Task: estimate the r2SCAN+rVV10 result for Si2CO2 (P1).
Answer: D$_{calc}$ 2.47 g/cm3, energy above the lowest-energy combination of other phases 74 meV per atom and cohesive energy (E$_{coh}$) 6.50 eV atom⁻¹

Q: What does r2SCAN give for CaLa$_2$Fe$_3$C$_6$ (Amm2)?
A: The D$_{calc}$ is 5.55 g/cm3, the energy above the lowest-energy combination of other phases is 69 meV per atom, the cohesive energy (E$_{coh}$) is 5.96 eV atom⁻¹ and the density of states at the Fermi level is 0.07 per eV per atom.

Q: What does r2SCAN give for Ni$_2$CrS$_4$ (Imma)?
A: The D$_{calc}$ is 4.43 g/cm3, the energy above the lowest-energy combination of other phases is 20 meV per atom, the cohesive energy (E$_{coh}$) is 4.19 eV atom⁻¹ and the density of states at the Fermi level is 0.36 per eV per atom.

Q: What does r2SCAN+rVV10 give for Cu$_2$Hg$_2$SnO$_5$ (P1)?
A: The D$_{calc}$ is 9.07 g/cm3, the energy above the lowest-energy combination of other phases is 64 meV per atom, the cohesive energy (E$_{coh}$) is 3.68 eV atom⁻¹ and the density of states at the Fermi level is 0.07 per eV per atom.

Q: What does r2SCAN give for CrAg (P4/nmm)?
A: The D$_{calc}$ is 8.20 g/cm3, the energy above the lowest-energy combination of other phases is 242 meV per atom, the cohesive energy (E$_{coh}$) is 2.94 eV atom⁻¹ and the density of states at the Fermi level is 0.43 per eV per atom.

Q: What does r2SCAN give for silicon monobromide (SiBr) (P$\bar{3}$m1)?
A: The D$_{calc}$ is 3.20 g/cm3, the energy above the lowest-energy combination of other phases is 78 meV per atom and the cohesive energy (E$_{coh}$) is 3.50 eV atom⁻¹.

Task: estimate the r2SCAN result for GeN (P$\bar{1}$).
Answer: D$_{calc}$ 5.23 g/cm3, energy above the lowest-energy combination of other phases 78 meV per atom and cohesive energy (E$_{coh}$) 4.40 eV atom⁻¹

Task: estimate the r2SCAN result for Cs2Se2O7 (P1).
Answer: D$_{calc}$ 3.77 g/cm3 and cohesive energy (E$_{coh}$) 3.60 eV atom⁻¹